DFT results

compound	symmetry	theory	mixing enthalpy with respect to R-3 NaSbO3 and R-3 KSbO3 [meV per atom]
KNaSb2O6	R3	DFT-r2SCAN	21.12